First-principles data

## gaseous TeCl(NH2), name: amidochlorotellurium
binary-encounter-Bethe (BEB) theory on G0W0 levels//ωB97X-D3(BJ) results
remark: not checked against measurements
electron energy at the peak of the ionisation cross section: 62 eV

## non-crystalline InGaZnO₄ formed by cooling at 270 kelvin per picosecond, O atom (neighbours Ga at 1.88 Å (which has 4 O), Ga at 1.92 Å (4 O), In at 2.23 Å (4 O); 2.97 Å from the defect) at an O vacancy holding one H (charge 0; as H on metal; the missing O was bonded to 1 In and 2 Ga; nearest metals Ga at 1.7 Å, Ga at 1.7 Å, Zn at 2.9 Å, In at 3.4 Å and Zn at 3.5 Å)
r²SCAN results
remark: a learned potential made the glass; this form is never the stable one in HSE06
atomic s spin population ρs in the PAW sphere: 0.006 electrons
l = 1 projected spin population in the atom's PAW augmentation sphere: 0.053 electrons

## wurtzite GaN, defect pair of a Sc-on-Ga substitution and a B-on-Ga substitution, charge 0, Cs symmetry, local vibrational mode: the 3rd highest of 6, mostly of atoms other than the defect's B, in a phonon gap
HSE06 at r2SCAN's lattice results
remark: its lab check passed, but had no case like this
harmonic vibrational wavenumber: 465 cm-1

## the aqueous cleavage of the Si-Sb bond of SiH2(OH)-SbH2 (a cluster model of antimony-doped silicon) by NH2O⁻, 3 further explicit waters, etchant at 1 mol/L, associative path
ωB97M-V/SMD//B3LYP-D4 results
remark: this method missed its lab check
E_elec(RC) rel. to isolated reactants: -75.0 kJ/mol
electronic energy of the first transition state (Si-O bond formation) relative to the separated reactants: -49.2 kJ/mol
relative electronic energy of the first intermediate (adduct, separated reactants = 0): -84.9 kJ/mol
electronic energy change from the isolated reactants to transition state 2 (Si-Sb bond dissociation): -83.3 kJ/mol
electronic energy of the bond-cleaved second intermediate (new substituent at the center) measured from the reactants at infinite separation: -112.6 kJ/mol
electronic energy of the third transition state (hydrogen transfer) with respect to the separated reactants: -66.5 kJ/mol